First-principles data

compound  system  method  remark  ΔE relative to AcBbA BcCaB stacking [meV per unit cell]  vertical separation between the closest atomic planes of neighboring layers [Å]
bilayer of α-In2Se3 (fourfold side down) on α-In2Se3 (fourfold side up) midway between AcBbA BcCaB and AcBbA CaAbC stacking  at -4% biaxial strain, sites lettered from the bottom, anions in capitals  DFT (LDA)  not checked against measurements; a layer's own planes slip at some shifts, so it may keep its form only by symmetry  16.08  3.095
bilayer of α-In2Se3-type Ga2S3 (fourfold side down) on α-In2Se3-type Ga2S3 (fourfold side up) midway between AcBbA BcCaB and AcBbA CaAbC stacking  sites lettered from the bottom, anions in capitals  r2SCAN+rVV10  not checked against measurements  14.25  3.305